hydroxylated monoclinic HfO2(-111), with 2.3 terminal OH and 2.3 bridging OH per nm², C atom (in C5H9O2; bonded to 3 H and C; one of 3 alike) of reacted tBuCOOH (split into C5H9O2 (on Hf) and H (on O)), coverage 0.76 per nm² by r2SCAN ΔSCF on r2SCAN+rVV10 geometries (remark: not checked against measurements; other products may be lower) => core-level C 1s binding-energy shift (relative to C bonded to 3 H and C in gaseous tBuCOOH) -0.43 eV, initial-state part of the C 1s shift (relative to C bonded to 3 H and C in gaseous tBuCOOH) 0.55 eV, final-state (screening) part of the C 1s shift (relative to C bonded to 3 H and C in gaseous tBuCOOH) -0.98 eV
clean (0001)-oriented α-Al₂O₃ surface, C atom (bonded to 3 H and N; C-N 1.45 Å) of intact adsorbed ZrCp(NMe2)3, adsorbate coverage of 0.73 per nm² by PBEsol ΔSCF on r2SCAN+rVV10 geometries (remark: not checked against measurements; partly dissociated, with a bond stretched by over 18%; at best metastable, as a reacted form is lower) => ΔBE(C 1s) relative to C bound to 3 H and N in CpZr(NMe2)3 vapor 0.20 eV
adsorbate-free Ru (0001) facet, C atom (in C4H11OSi; bonded to 3 H and Si, and to Ru of the surface) of reacted SiMe3(OEt) (split into C4H11OSi (on Ru) and CH3 (on Ru)), adsorbate coverage of 0.99 per nm² by PBEsol ΔSCF on r2SCAN+rVV10 geometries (remark: not checked against measurements; other products may be lower) => core-level C 1s binding-energy shift (relative to C bonded to 3 H and Si in gaseous SiMe3(OEt), after adding the adsorbate-free surface's work function) -1.07 eV
dehydrated amorphous SiO₂ with strained, exposed Si sites and 1.4 free OH/nm², C atom (bonded to H, N and C, and to Si of the surface) of intact adsorbed pyrrole, adsorbate coverage of 0.69 per nm² by PBEsol ΔSCF on r2SCAN+rVV10 geometries (remark: not checked against measurements; one small patch, and a learned potential made the glass; the surface is metastable, as it has a lower form) => core-level C 1s binding-energy shift (relative to C bonded to H, N and C in gaseous pyrrole) 1.31 eV
(2×2)-O_fcc/Ir(111) at θ_O = 0.25, C atom (in C2H5Zn; bonded to 2 H, C and Zn) of reacted ZnEt2 (split into C2H5Zn (on Ir) and C2H5 (on Ir)), adsorbate coverage of 0.98 per nm² by RPBE ΔSCF on r2SCAN+rVV10 geometries (remark: not checked against measurements; other products may be lower) => core-level C 1s binding-energy shift (relative to C bonded to 2 H, C and Zn in gaseous ZnEt2, after adding the adsorbate-free surface's work function) -1.05 eV
clean β-Si₃N₄(0001) surface, C atom (in CH3; bonded to 3 H, and to Si of the surface; one of 3 alike) of reacted GaMe3 (split into Ga (on N) and 3 × CH3 (on Si)), adsorbate coverage of 0.67 per nm² by PBEsol ΔSCF on r2SCAN+rVV10 geometries (remark: not checked against measurements; the surface is metastable, as it has a lower form; other products may be lower) => EB(C 1s) − EB(C 1s, C bonded to 3 H and Ga in gas-phase GaMe3) -0.18 eV
am-InGaZnO₄ with a surface OH concentration of 6.9 per nm², C atom (bonded to 3 F and C; one of 2 alike) of intact adsorbed hexafluoroacetylacetone (enol), adsorbate coverage of 0.86 per nm² by HSE06 ΔSCF on r2SCAN+rVV10 geometries (remark: not checked against measurements; one small patch, and a learned potential made the glass; the surface is metastable, as it has a lower form; at best metastable, as a reacted form is lower; a bond of the surface opens) => chemical shift of the carbon 1s binding energy relative to carbon bound to 3 F and C in Hhfac vapour, with its heavy neighbours 1.32, 1.34, 1.35 and 1.54 Å away -1.50 eV
bare MgO(100), C atom (bonded to 3 H and N; one of 6 alike) of intact adsorbed ZrCp(NMe2)3, coverage 0.71 per nm² by r2SCAN ΔSCF on r2SCAN+rVV10 geometries (remark: not checked against measurements; a bond of the surface opens) => ΔBE(C 1s) relative to C bound to 3 H and N in CpZr(NMe2)3 vapor -0.65 eV, initial-state part of the C 1s shift (relative to C bonded to 3 H and N in gaseous ZrCp(NMe2)3) 0.41 eV, final-state (screening) part of the C 1s shift (relative to C bonded to 3 H and N in gaseous ZrCp(NMe2)3) -1.06 eV
pristine NiSi(010) in the Pnma setting with b as the smallest lattice parameter, C atom (in CH3Cl2Si; bonded to 3 H and Si) of reacted SiMeCl3 (split into CH3Cl2Si (on Ni and Si) and Cl (on Si)), adsorbate coverage of 0.89 per nm² by RPBE ΔSCF on r2SCAN+rVV10 geometries (remark: not checked against measurements; the thin slab distorts; the surface is metastable, as it has a lower form; other products may be lower) => core-level C 1s binding-energy shift (relative to C bonded to 3 H and Si in gaseous SiMeCl3, after adding the adsorbate-free surface's work function) -1.95 eV
Si(111), with one Cl on each top Si atom, C atom (in CH3; bonded to 3 H, and to Si of the surface) of reacted InMe3 (split into C2H6ClIn (with Cl from the slab, with no bond to the surface) and CH3 (on Si)), coverage 0.87 per nm² by PBEsol ΔSCF on r2SCAN+rVV10 geometries (remark: not checked against measurements; other products may be lower) => shift in carbon 1s binding energy from that of carbon bonded to 3 H and In in trimethylindium vapour -0.67 eV
Si₀.₅Ge₀.₅(100)-(2×1) slab whose dimer atoms each carry one H, C atom (in CH3; bonded to 3 H, and to Si of the surface) of reacted CH2 (turned into CH3 (with H from the slab, on Si)), adsorbate coverage of 0.82 per nm² by r2SCAN ΔSCF on r2SCAN+rVV10 geometries (remark: not checked against measurements; one random arrangement of the alloy; other products may be lower) => shift in C 1s core ionisation energy relative to carbon attached to 4 H in CH₄ gas -2.08 eV, initial-state term of ΔEB(C 1s) relative to C attached to 4 H in CH₄ gas 0.71 eV, final-state relaxation contribution to the C 1s chemical shift from carbon bonded to 4 hydrogen atoms in the free CH₄ molecule -2.79 eV
hydroxylated m-ZrO₂(1̄11) at a bridging OH coverage of 4.5 nm⁻², C atom (in C6H4N3; bonded to H and 2 C; one of 4 alike) of reacted benzotriazole (split into C6H4N3 (on Zr) and H (on O)), adsorbate coverage of 0.75 per nm² by PBEsol ΔSCF on r2SCAN+rVV10 geometries (remark: not checked against measurements; other products may be lower) => core-level C 1s binding-energy shift (relative to C bonded to H and 2 C in gaseous benzotriazole, 1.38 and 1.41 Å from its heavy neighbours) -0.89 eV